Calculated properties

When substitutional gadolinium at the Zr site in the 180° polarization domain wall lying on (100) in Pca2_1 ZrO2 (wall without tetragonal-mode reversal or polar-layer shift, one q = -1 defect per 51 Å² of wall, located at (0, 0, 0) in the non-polar parent cell) is calculated with LDA on r2SCAN+rVV10 geometries (remark: not checked against measurements; uncorrected for its images' field, which can attract the wall), the magnitude of ΔE between the domains on either side of the wall is 0.004 eV.